crystal; case; theory; remark; result
CO2 on NH-terminated TiN(111), with 1 ML NH in the next-layer N sites; coverage 1.08 per nm², intact; r2SCAN+rVV10; "an idealized termination; at best metastable, as a reacted form is lower in r2SCAN+rVV10"; "closest nonbonded contact between adsorbate C and surface H 2.60 Å; largest change in C–O bond distance upon adsorption 0.001 Å"
BMe3 adsorbed on α-cristobalite SiO2(101) with 2.4 OSiMe3 and 2.4 OH per nm²; coverage 0.61 per nm², intact; r2SCAN+rVV10; one of several forms of this termination; closest nonbonded contact between adsorbate C and surface H 2.73 Å